We ran DFT (PBEsol) on P diffusion along the Σ13 (31-40)[0001] symmetric tilt grain boundary in hcp Ru (remark: the same calculation in r2SCAN missed its lab check) and found that its [0001] diffusion activation energy, migration plus any defect formation is 2.54 eV, its [5-720] diffusion activation energy, migration plus any defect formation is 2.85 eV, its activation energy in the easiest direction minus the bulk value is -1.42 eV and its difference between grain-boundary and bulk activation energies plus segregation energy (lowest-barrier direction) is -3.65 eV.
We ran RPBE on N diffusion along the Cu Σ5(001) twist GB (fcc) (remark: the same calculation in r2SCAN missed its lab check; may depend on the cell's width) and found that its [310] diffusion activation energy, migration plus any defect formation is 0.42 eV, its [-130] diffusion activation energy, migration plus any defect formation is 0.43 eV, its activation energy in the easiest direction minus the bulk value is -0.44 eV and its difference between grain-boundary and bulk activation energies plus segregation energy (lowest-barrier direction) is -0.93 eV.
When grain-boundary diffusion of N in the Σ9 (114)[1-10] symmetric tilt boundary of bcc Ta is calculated with RPBE (remark: the same calculation in r2SCAN missed its lab check), the [1-10] diffusion activation energy, migration plus any defect formation is 1.81 eV, the [22-1] diffusion activation energy, migration plus any defect formation is 1.81 eV, the activation energy in the easiest direction minus the bulk value is 0.42 eV and the difference between grain-boundary and bulk activation energies plus segregation energy (lowest-barrier direction) is -0.08 eV.
When F diffusion in bulk fcc Ir is calculated with DFT (PBEsol) (remark: the same calculation in r2SCAN missed its lab check), the total activation energy for diffusion is 3.27 eV.
We ran RPBE on Si diffusion along the coincidence interface of Rh(111) with bcc Ta(110) (matched at 6:5 surface cells, rotated by 19.5°, Ta strained by -0.4% and -2.4%) (remark: the same calculation in r2SCAN missed its lab check; an idealized interface; metastable, as the host can rebuild around the defect; may depend on the cell's width) and found that its [-101] diffusion activation energy, migration plus any defect formation is 1.91 eV, its [1-21] diffusion activation energy, migration plus any defect formation is 1.91 eV, its activation energy in the easiest direction minus the bulk value is -0.71 eV and its difference between grain-boundary and bulk activation energies plus segregation energy (lowest-barrier direction) is -0.80 eV.
When volume diffusion of boron in molybdenum is calculated with r2SCAN meta-GGA (remark: this method missed its lab check), the total activation energy for diffusion is 1.28 eV.
We ran RPBE on O diffusion along the coincidence interface of Rh(111) with TiN(001) (matched at 16:11 surface cells, rotated by 4.3°, TiN strained by 2.4% and -0.8%) (remark: the same calculation in r2SCAN missed its lab check; an idealized interface) and found that its [-101] diffusion activation energy, migration plus any defect formation is 1.54 eV, its [1-21] diffusion activation energy, migration plus any defect formation is 1.54 eV, its activation energy in the easiest direction minus the bulk value is 0.21 eV and its difference between grain-boundary and bulk activation energies plus segregation energy (lowest-barrier direction) is -1.76 eV.
When Sn diffusion along the Ru(0001)/Ti-terminated TiN(111) coincidence interface (coincidence-site match of 16:13 surface cells, θ = 13.9°, TiN strain 0.3%, 0.3%) is calculated with DFT (PBEsol) (remark: the same calculation in r2SCAN missed its lab check; an idealized interface), the [2-1-10] diffusion activation energy, migration plus any defect formation is 4.00 eV, the [01-10] diffusion activation energy, migration plus any defect formation is 4.00 eV, the activation energy in the easiest direction minus the bulk value is -1.06 eV and the difference between grain-boundary and bulk activation energies plus segregation energy (lowest-barrier direction) is -1.92 eV.
When nickel diffusing along a symmetric Σ3 (112)[1-10] tilt boundary in FCC aluminum is calculated with DFT (PBEsol) (remark: the same calculation in r2SCAN missed its lab check), the [1-10] diffusion activation energy, migration plus any defect formation is 0.73 eV.
When Zn diffusion along the coincidence interface of Rh(111) with Al-terminated α-Al2O3(0001) (matched at 3:1 surface cells, rotated by 30°, Al2O3 strained by -2.2% and -2.2%) is calculated with RPBE (remark: the same calculation in r2SCAN missed its lab check; an idealized interface; the cell's two interfaces act on each other across the thin layer), the [-101] diffusion activation energy, migration plus any defect formation is 1.82 eV, the [1-21] diffusion activation energy, migration plus any defect formation is 1.82 eV, the activation energy in the easiest direction minus the bulk value is -1.42 eV and the difference between grain-boundary and bulk activation energies plus segregation energy (lowest-barrier direction) is -1.67 eV.
We ran DFT (PBEsol) on Zn diffusing along the Ir(111)/TiN(111) CSL interface (Ti termination) (coincidence-site match of 16:13 surface cells, θ = 13.9°, TiN strain 0.8%, 0.8%) (remark: the same calculation in r2SCAN missed its lab check; an idealized interface; metastable, as the host can rebuild around the defect) and found that its [-101] diffusion activation energy, migration plus any defect formation is 4.12 eV, its [1-21] diffusion activation energy, migration plus any defect formation is 4.12 eV, its activation energy in the easiest direction minus the bulk value is -0.32 eV and its difference between grain-boundary and bulk activation energies plus segregation energy (lowest-barrier direction) is -0.50 eV.
We ran DFT (PBEsol) on Co diffusion along the coincident-site Cu(111)/SiO2(0001) heterointerface (O-terminated α-quartz SiO2) (coincidence-site match of 4:1 surface cells, θ = 0°, SiO2 strain 2.8%, 2.8%) (remark: the same calculation in r2SCAN missed its lab check; an idealized interface; may depend on the cell's width) and found that its [-101] diffusion activation energy, migration plus any defect formation is 1.09 eV, its activation energy in the easiest direction minus the bulk value is -1.27 eV and its difference between grain-boundary and bulk activation energies plus segregation energy (lowest-barrier direction) is -1.31 eV.
When F diffusion along the Cu(111)/N-terminated WC-type TaN(0001) coincidence interface (coincidence-site match of 4:3 surface cells, θ = 30°, TaN strain -0.6%, -0.6%) is calculated with r2SCAN meta-GGA (remark: this method missed its lab check; an idealized interface), the [-101] diffusion activation energy, migration plus any defect formation is 0.81 eV and the [1-21] diffusion activation energy, migration plus any defect formation is 0.81 eV.
We ran rev-vdW-DF2 on Mo self-diffusion along the coincidence interface of Mo(110) with two sheets of graphene (graphene strained by -0.1% and -2.6% to fit a 16:22 surface-cell match at 6.2° rotation) (remark: the same calculation in r2SCAN missed its lab check; an idealized interface) and found that its [-111] diffusion activation energy, migration plus any defect formation is 2.28 eV, its [1-12] diffusion activation energy, migration plus any defect formation is 2.28 eV and its activation energy in the easiest direction minus the bulk value is -1.77 eV.
We ran RPBE on diffusion of Zn along the Σ11 (113)[1-10] symmetric tilt GB in fcc Rh (remark: the same calculation in r2SCAN missed its lab check) and found that its [1-10] diffusion activation energy, migration plus any defect formation is 2.14 eV, its [33-2] diffusion activation energy, migration plus any defect formation is 2.91 eV, its activation energy in the easiest direction minus the bulk value is -1.10 eV and its difference between grain-boundary and bulk activation energies plus segregation energy (lowest-barrier direction) is -1.22 eV.